Calculated properties

[HSE06] SrLa2S2H4 (I4/mmm), on the lattice of SrAc2S2H4 (remark: without LO-TO splitting): maximum zone-center phonon frequency (no LO-TO splitting) = 983 cm-1
[r2SCAN+D3(BJ)] SrCd2F6 (P-31m) (remark: without LO-TO splitting): maximum zone-center phonon frequency (no LO-TO splitting) = 418 cm-1
[evGW@r2SCAN] rhombohedral AuAlS₂ (R-3m): calculated E_gap = 2.75 eV
[HSE03] orthorhombic Y₃GaSe₂ (Immm), -1% biaxial strain in the (001) plane: density of states N(E) averaged over approximately EF ± 0.2 eV = 0.170 states/eV per atom, E_strained − E_unstrained = 2.173 meV/atom, mean biaxial stress (tension positive) = -1.416 GPa
[HSE06] In6PSb3As2 (C2): calculated E_gap = 0.33 eV
[vdW-DF] orthorhombic Pb₂IrRhN₂ (Pmmm) (remark: without LO-TO splitting): maximum zone-center phonon frequency (no LO-TO splitting) = 790 cm-1
[SevenNet-0 (machine-learned potential)] rhombohedral Ba₂ScBiO₆ (R-3), +2% biaxial strain in the (0001) plane: V/N = 15.8 A^3/atom
[PET-OMat-S (machine-learned potential)] cubic NbCoSi (F-43m), +3% uniaxial strain along [111]: E_strained − E_unstrained = 9.701 meV/atom, σ (uniaxial, tension positive) = 6.795 GPa
[r2SCAN+rVV10] monoclinic BaCaSn₃O₈ (Cm): electron band mass = 0.36 mₑ
[PET-OMat-S (machine-learned potential)] orthorhombic Sr₄SiGeO₈ (F222), +1.5% shear strain between [100] and [001]: lowest optical-branch frequency at the BZ center (negative for an imaginary mode) = 73.39 cm-1
[rVV10] rhombohedral Sn₂AsPS₆ (R3): V/N = 25.4 A^3/atom
[vdW-DF2] Li2Zn2AsP (Cm) (remark: doubtful: the gap is so narrow that the bands may be inverted): harmonic average of the effective mass of holes over crystal directions = 0.126 mₑ
[r2SCAN] rhombohedral CdSe (R3m), -2% uniaxial strain along [1-100]: E_strained − E_unstrained = 1.503 meV/atom, σ (uniaxial, tension positive) = -0.816 GPa
[HSE06] CoB (Pnma), +0.8% biaxial strain in the (001) plane: E_strained − E_unstrained = 1.641 meV/atom, mean biaxial stress (tension positive) = 4.365 GPa
[PBEsol] tetragonal PbMg₂H₆ (P4/mmm): formation energy per atom = 0.07 eV atom⁻¹
[PBEsol] monoclinic MgZn₃TeSe₃ (Pm): elastic-constant Debye temperature TD = 245.2 K
[PBEsol] B2AsP (P-4m2): bulk modulus B = 155 GPa
[PBEsol] tetragonal RbKNaTaSe₄ (I-4): harmonic average of the effective mass of holes over crystal directions = 1.306 mₑ, highest Γ-point phonon frequency of the simulation cell = 271.8 cm-1
[MACE-MPA-0 (machine-learned potential)] InRh2Si (P4/mmm): bulk modulus B = 165 GPa
[PBEsol] tetragonal Ti₂Ag (I4/mmm), +2% uniaxial strain along [100]: density of states N(E) averaged over approximately EF ± 0.2 eV = 0.631 states/eV per atom, mean Fermi speed = 3.475 10⁵ m/s, E_strained − E_unstrained = 1.317 meV/atom, σ (uniaxial, tension positive) = 1.862 GPa
[r2SCAN+rVV10] rhombohedral Sn₂MoSiO₆ (R3) (remark: doubtful: two programs disagree under rVV10): unit-cell edge length c = 20.32 Å
[HSE06] orthorhombic K₂PdCl₃Br (Amm2): highest Γ-point phonon frequency of the simulation cell = 326.6 cm-1
[r2SCAN+D3(BJ)] trigonal Sn₂GeS₃Se₃ (P3m1): harmonic average of the effective mass of holes over crystal directions = 0.649 mₑ
[HSE06+D3(BJ)] La2Te2S (R-3m): V/N = 33.0 A^3/atom
[vdW-DF2] cubic SnSi₇C₈ (F-43m): GH = 161.5 GPa, Young's modulus (Voigt–Reuss–Hill average) = 370.1 GPa, stiffness matrix element C11 = 334.3 GPa, stiffness matrix element C12 = 94.11 GPa, stiffness matrix element C44 = 196.9 GPa
[r2SCAN] monoclinic Ag₂Al₂Se₃Te (C2), -3% biaxial strain in the (001) plane: lowest optical-branch frequency at the BZ center (negative for an imaginary mode) = 18.44 cm-1, average high-frequency dielectric constant = 6.578, orientationally averaged refractive index in the long-wavelength limit = 2.565
[PBEsol] rhombohedral Sc₂TeS (R3m), +1% biaxial strain in the (11-20) plane (remark: doubtful: the average over energy may be far from the value at the Fermi level itself, and can even change the other way): density of states N(E) averaged over approximately EF ± 0.2 eV = 0.217 states/eV per atom
[PET-MAD-S 1.6 (machine-learned potential)] monoclinic YNbS₄ (P2/c), on the lattice of LaNbS4 (remark: without LO-TO splitting): maximum zone-center phonon frequency (no LO-TO splitting) = 412 cm-1
[HSE06] trigonal HfTiSi₂C₄ (P3m1): V/N = 12.3 A^3/atom
[HSE06] Sr2PtO4 (Cmmm): formation energy per atom = -1.93 eV atom⁻¹
[HISS] tetragonal Pd₃Cu (P4/mmm): calculated E_gap = 0.00 eV
[r2SCAN] tetragonal Hf₂MnRh (P4/mmm), -1.6% uniaxial strain along [110]: lattice parameter a = 3.178 Å, unit-cell edge length c = 6.411 Å, calculated density = 13.21 g/cm^3, average nearest-neighbor distance = 2.716 Å, min. Mn–1NN distance = 2.693 Å, largest Mn–ligand distance in the first coordination shell = 2.737 Å